First-principles data

AlKO8S2 (C2/m) | r2SCAN with spin–orbit coupling | hole-band spin splitting 0.00 meV | coefficient α of the SOC-induced valence-band spin splitting 0.00 eV Å | conduction-band spin splitting 0.00 meV | linear spin-splitting coefficient of the conduction band 0.00 eV Å
C8H14Cl2Cu2N4S2 (P21/c) | r2SCAN with spin–orbit coupling | hole-band spin splitting 0.00 meV | coefficient α of the SOC-induced valence-band spin splitting 0.00 eV Å | conduction-band spin splitting 0.00 meV | linear spin-splitting coefficient of the conduction band 0.00 eV Å